Calculated properties

At the HISS level, Br replacing I (Br_{I}) in SrH₄O₂I₂ [C2/m] (sublattice concentration 1/6) shows a calculated widest gap near the Fermi level of 5.698 eV and a calculated gap between filled and empty levels of 5.698 eV.
At the DFT-r2SCAN level, Ba3SrPBr5 [Imm2] shows a volume of 38 Å³ per atom.